[HSE06 on r²SCAN geometries] underdense amorphous InGaZnO4 of density 5.24 g/cm³, O atom (neighbours Zn at 1.88 Å (which has 4 O), Zn at 1.93 Å (4 O), In at 2.01 Å (5 O); 2.99 Å from the defect) at an O vacancy holding one H (charge +1; as H on metal; the missing O was bonded to 2 In and 2 Zn; nearest metals In at 2.2 Å, Zn at 2.3 Å, Zn at 3.2 Å, In at 3.3 Å and Ga at 3.5 Å) (remark: such values missed their lab check; a learned potential made the glass; includes a lasting rearrangement of the glass): ¹⁷O quadrupolar coupling constant C_Q = 5.77 MHz, EFG asymmetry parameter η = 0.45